Calculations on a C atom (in C7H19HfN2O; bonded to 3 H and N; 3.9 Å above the adsorbate-free surface's top heavy atom) of the adsorbed product of the step O-Hf(NEtMe)3* + MeOH → O-Hf(NEtMe)2(OMe)* + HNEtMe (earlier: Hf(NEtMe)4 binds at O-H and loses NEtMe as HNEtMe) on (101) surface of α-cristobalite SiO2 with a single-silanol density of 4.9 nm⁻² (adsorbed at an areal density of 0.61/nm²) with HSE06 ΔSCF on r²SCAN+rVV10 geometries (remark: its lab check passed, but had no case like this; the product may have lower forms) yield a C 1s BE (vs. E_vac of the adsorbate-free surface, one-point calibration to experiment) of 290.60 eV.